Simulation summary

Compound	Symmetry	Method	Calculated band gap [eV]
Mg2Zn2(NH2)3F5	P1, no. 1	HSE06	5.3
CsNi4CuSnS2	P4/mmm, no. 123	r2SCAN+rVV10	0.0
Ta2WMo2O14	R-3m	DD-r2SCANH with spin-orbit coupling	3.8
ordered Na1.5Li1.5Sb	P-4m2, no. 115	HSE06 with spin-orbit coupling	1.0
CaCdSi2P4	Pc, no. 7	HSE06	2.0
Mg2AsN3	Cmc21, no. 36	HSE06	4.2
Pt5GaAs	P4/mmm	r2SCAN	0.0
TaSi4N7	F-43m, no. 216	HSE06	3.0